Computed values

| Formula | System | Theory | Remark | Result |
|---|---|---|---|---|
| the gas-phase ligand exchange SiCl4 + SiH2I2 → SiCl3I + SiH2ClI | - | ωB97M-V//ωB97X-D3(BJ) | - | Eckart tunnelling correction κ for the highest-energy TS at 100 °C 1; Eckart tunnelling correction κ for the highest-energy TS at 200 °C 1; Eckart tunnelling correction κ for the highest-energy TS at 300 °C 1; Eckart tunnelling correction κ for the highest-energy TS at 400 °C 1 |
| gas-phase reaction SiCl(CH3)3 + Si(OH)(CH3)(OSiH3)2 → Si(CH3)(OSiH3)2(OSi(CH3)3) + HCl | second reactant: a molecular model of a silanol beside a methyl; surface modeled: a low-k organosilicate | ωB97M-V//ωB97X-D3(BJ) | - | Eckart tunnelling correction κ for the highest-energy TS at 100 °C 1; Eckart tunnelling correction κ for the highest-energy TS at 200 °C 1; Eckart tunnelling correction κ for the highest-energy TS at 300 °C 1; Eckart tunnelling correction κ for the highest-energy TS at 400 °C 1 |
| gas-phase protolysis NiCp2 + HCOOH → Ni(HCOO)Cp + CpH | - | ωB97M-V//ωB97X-D3(BJ) | - | Eckart tunnelling correction κ for the highest-energy TS at 100 °C 4.1; Eckart tunnelling correction κ for the highest-energy TS at 200 °C 2.3; Eckart tunnelling correction κ for the highest-energy TS at 300 °C 1.8; Eckart tunnelling correction κ for the highest-energy TS at 400 °C 1.5 |
| gas-phase reaction SiCl3(CH2CH2CH3) + Si(O)(OSiH3)3 → SiCl3(CH2CHCH3) + Si(OH)(OSiH3)3 | second reactant: a molecular model of a non-bridging oxygen, which is an Si-O radical; surface modeled: silica | ωB97M-V//ωB97X-D3(BJ) | - | Eckart tunnelling correction κ for the highest-energy TS at 100 °C 1; Eckart tunnelling correction κ for the highest-energy TS at 200 °C 1; Eckart tunnelling correction κ for the highest-energy TS at 300 °C 1; Eckart tunnelling correction κ for the highest-energy TS at 400 °C 1 |
| gas-phase abstraction reaction of AlF3 with SiCl3 to give AlF2 and SiCl3F | - | ωB97M-V//ωB97X-D3(BJ) | - | Eckart tunnelling correction κ for the highest-energy TS at 100 °C 1; Eckart tunnelling correction κ for the highest-energy TS at 200 °C 1; Eckart tunnelling correction κ for the highest-energy TS at 300 °C 1; Eckart tunnelling correction κ for the highest-energy TS at 400 °C 1 |
| gas-phase reaction MoO2Br2 + cyclo[NHSiH2NHSiH2] → MoO2(NHSiH2NHSiH2Br)Br | second reactant: a molecular model of a silazane ring of two Si; surface modeled: silicon nitride | ωB97M-V//ωB97X-D3(BJ) | - | Eckart tunnelling correction κ for the highest-energy TS at 100 °C 1; Eckart tunnelling correction κ for the highest-energy TS at 200 °C 1; Eckart tunnelling correction κ for the highest-energy TS at 300 °C 1; Eckart tunnelling correction κ for the highest-energy TS at 400 °C 1 |
| addition MoO2I2(g) + NH3(g) → Mo(NH2O)(OH)I2(g) | - | ωB97M-V//ωB97X-D3(BJ) | - | Eckart tunneling correction factor at 100 °C for the highest transition state on the triplet path 1.1; Eckart tunneling correction factor at 200 °C for the highest transition state on the triplet path 1.1; Eckart tunneling correction factor at 300 °C for the highest transition state on the triplet path 1; Eckart tunneling correction factor at 400 °C for the highest transition state on the triplet path 1 |
| SiHI2 + H2 abstraction channel of the gas-phase H + SiH2I2 reaction | - | ωB97M-V//ωB97X-D3(BJ) | - | Eckart tunnelling correction κ for the highest-energy TS at 100 °C 1.6; Eckart tunnelling correction κ for the highest-energy TS at 200 °C 1.4; Eckart tunnelling correction κ for the highest-energy TS at 300 °C 1.2; Eckart tunnelling correction κ for the highest-energy TS at 400 °C 1.2 |
| metathesis reaction AlF3 + SiH2I2 → AlF2I + SiH2FI in the gas phase | - | ωB97M-V//ωB97X-D3(BJ) | - | Eckart tunnelling correction κ for the highest-energy TS at 100 °C 1; Eckart tunnelling correction κ for the highest-energy TS at 200 °C 1; Eckart tunnelling correction κ for the highest-energy TS at 300 °C 1; Eckart tunnelling correction κ for the highest-energy TS at 400 °C 1 |
| gas-phase reaction Al(CH3)3 + Si(OOH)(OSiH3)3 → Al(OOSi(OSiH3)3)(CH3)2 + CH4 | second reactant: a molecular model of a hydroperoxide; surface modeled: silica | ωB97M-V//ωB97X-D3(BJ) | another of the model's groups binds in the highest saddle, which may lie too low | Eckart tunnelling correction κ for the highest-energy TS at 100 °C 1; Eckart tunnelling correction κ for the highest-energy TS at 200 °C 1; Eckart tunnelling correction κ for the highest-energy TS at 300 °C 1; Eckart tunnelling correction κ for the highest-energy TS at 400 °C 1 |
| the gas-phase oxidative addition WCp2 + CH4 → WH(CH3)Cp2 | - | ωB97M-V//ωB97X-D3(BJ) | - | Eckart tunneling correction factor at 100 °C for the highest transition state on the triplet path 1.7; Eckart tunneling correction factor at 200 °C for the highest transition state on the triplet path 1.4; Eckart tunneling correction factor at 300 °C for the highest transition state on the triplet path 1.2; Eckart tunneling correction factor at 400 °C for the highest transition state on the triplet path 1.2 |
| gas-phase oxidative addition Ru(Me-amd)2(CO) + NH3 → RuH(Me-amd)2(NH2)(CO) | Me-amd: N,N'-dimethylacetamidinate | ωB97M-V//ωB97X-D3(BJ) | - | Eckart tunnelling correction κ for the highest-energy TS at 100 °C 1.2; Eckart tunnelling correction κ for the highest-energy TS at 200 °C 1.1; Eckart tunnelling correction κ for the highest-energy TS at 300 °C 1.1; Eckart tunnelling correction κ for the highest-energy TS at 400 °C 1.1 |
| reaction NbCl5(g) + SiH3N(CH3)2(g) → Nb(N(CH3)2)Cl4(g) + SiH3Cl(g) (ligand exchange) | - | ωB97M-V//ωB97X-D3(BJ) | - | Eckart tunnelling correction κ for the highest-energy TS at 100 °C 1; Eckart tunnelling correction κ for the highest-energy TS at 200 °C 1; Eckart tunnelling correction κ for the highest-energy TS at 300 °C 1; Eckart tunnelling correction κ for the highest-energy TS at 400 °C 1 |
| metathesis reaction MoO2Cl2 + SiH2I2 → MoO2ClI + SiH2ClI in the gas phase | - | ωB97M-V//ωB97X-D3(BJ) | - | Eckart tunnelling correction κ for the highest-energy TS at 100 °C 1; Eckart tunnelling correction κ for the highest-energy TS at 200 °C 1; Eckart tunnelling correction κ for the highest-energy TS at 300 °C 1; Eckart tunnelling correction κ for the highest-energy TS at 400 °C 1 |
| gas-phase ligand exchange Rh(acac)(cod) + Al(CH3)3 → Rh(CH3)(cod) + Al(acac)(CH3)2 | acac: acetylacetonate, cod: 1,5-cyclooctadiene | ωB97M-V//ωB97X-D3(BJ) | - | Eckart tunnelling correction κ for the highest-energy TS at 100 °C 1; Eckart tunnelling correction κ for the highest-energy TS at 200 °C 1; Eckart tunnelling correction κ for the highest-energy TS at 300 °C 1; Eckart tunnelling correction κ for the highest-energy TS at 400 °C 1 |
| the gas-phase silylation MoCl5 + SiHCl3 → Mo(SiCl3)Cl4 + HCl | - | ωB97M-V//ωB97X-D3(BJ) | - | Eckart tunnelling correction κ for the highest-energy TS at 100 °C 1.3; Eckart tunnelling correction κ for the highest-energy TS at 200 °C 1.2; Eckart tunnelling correction κ for the highest-energy TS at 300 °C 1.1; Eckart tunnelling correction κ for the highest-energy TS at 400 °C 1.1 |
| gas-phase reaction CH3CH2SH + cyclo[OSiH2OSiH2OSiH2OSiH2] → CH3CH2SSiH2OSiH2OSiH2OSiH2OH | second reactant: a molecular model of a siloxane ring of four Si; surface modeled: silica | ωB97M-V//ωB97X-D3(BJ) | - | Eckart tunnelling correction κ for the highest-energy TS at 100 °C 1.2; Eckart tunnelling correction κ for the highest-energy TS at 200 °C 1.1; Eckart tunnelling correction κ for the highest-energy TS at 300 °C 1.1; Eckart tunnelling correction κ for the highest-energy TS at 400 °C 1.1 |
| protolytic elimination of HF from MoO2F2 + HCl to form MoO2ClF in the gas phase | - | ωB97M-V//ωB97X-D3(BJ) | - | Eckart tunnelling correction κ for the highest-energy TS at 100 °C 1.2; Eckart tunnelling correction κ for the highest-energy TS at 200 °C 1.1; Eckart tunnelling correction κ for the highest-energy TS at 300 °C 1.1; Eckart tunnelling correction κ for the highest-energy TS at 400 °C 1.1 |
| gas-phase reaction MoOCl4 + Si(OH)(OSiH3)3 → MoO(OH)Cl3 + SiCl(OSiH3)3 | second reactant: a molecular model of a lone silanol; surface modeled: silica | ωB97M-V//ωB97X-D3(BJ) | - | Eckart tunnelling correction κ for the highest-energy TS at 100 °C 1; Eckart tunnelling correction κ for the highest-energy TS at 200 °C 1; Eckart tunnelling correction κ for the highest-energy TS at 300 °C 1; Eckart tunnelling correction κ for the highest-energy TS at 400 °C 1 |
| gas-phase ligand exchange SiH3N(CH3)2 + AlH3 → SiH4 + AlH2(N(CH3)2) | - | ωB97M-V//ωB97X-D3(BJ) | - | Eckart tunnelling correction κ for the highest-energy TS at 100 °C 1; Eckart tunnelling correction κ for the highest-energy TS at 200 °C 1; Eckart tunnelling correction κ for the highest-energy TS at 300 °C 1; Eckart tunnelling correction κ for the highest-energy TS at 400 °C 1 |
| gas-phase abstraction Ir(EtCp)(cod) + H → Ir(cyclo[C(CH2CH2)CHCHCHCH])(cod) + H2 | cod: 1,5-cyclooctadiene | ωB97M-V//ωB97X-D3(BJ) | - | Eckart tunnelling correction κ for the highest-energy TS at 100 °C 3.7; Eckart tunnelling correction κ for the highest-energy TS at 200 °C 2.2; Eckart tunnelling correction κ for the highest-energy TS at 300 °C 1.7; Eckart tunnelling correction κ for the highest-energy TS at 400 °C 1.5 |
| the gas-phase ligand exchange Ir(acac)(cod) + SiH2Cl2 → Ir(cod)Cl + SiH2ClOC(CH3)(CHC(CH3)(O)) | acac: acetylacetonate, cod: 1,5-cyclooctadiene | ωB97M-V//ωB97X-D3(BJ) | - | Eckart tunnelling correction κ for the highest-energy TS at 100 °C 1; Eckart tunnelling correction κ for the highest-energy TS at 200 °C 1; Eckart tunnelling correction κ for the highest-energy TS at 300 °C 1; Eckart tunnelling correction κ for the highest-energy TS at 400 °C 1 |
| gas-phase reaction Hf(CH3O)(MeCp)2(CH3) + Si(OH)(NH2)3 → Hf(OSi(NH2)3)(CH3O)(MeCp)2 + CH4 | second reactant: a molecular model of a silanol on nitride; surface modeled: silicon nitride | ωB97M-V//ωB97X-D3(BJ) | - | Eckart tunnelling correction κ for the highest-energy TS at 100 °C 1.2; Eckart tunnelling correction κ for the highest-energy TS at 200 °C 1.1; Eckart tunnelling correction κ for the highest-energy TS at 300 °C 1.1; Eckart tunnelling correction κ for the highest-energy TS at 400 °C 1.1 |
| protolytic elimination of HBr from TiBr4 + CH3OH to form Ti(CH3O)Br3 in the gas phase | - | ωB97M-V//ωB97X-D3(BJ) | - | Eckart tunnelling correction κ for the highest-energy TS at 100 °C 1.6; Eckart tunnelling correction κ for the highest-energy TS at 200 °C 1.4; Eckart tunnelling correction κ for the highest-energy TS at 300 °C 1.2; Eckart tunnelling correction κ for the highest-energy TS at 400 °C 1.2 |